Computed values

Pt growth on Pt(111) by thermal ALD, half-cycle A: PtF6, half-cycle B: H2, doses: 10 Pa for 2 s then 100 Pa for 10 s, with 5 s purges by a mean-field microkinetic model on RPBE//rev-vdW-DF2 (worse than guessing on published processes) (remark: this model missed its lab check; no growth of Pt; that may be false, as this functional puts deposition too far uphill) → net Pt deposition per ALD cycle at 100 °C -0.013 atoms/nm²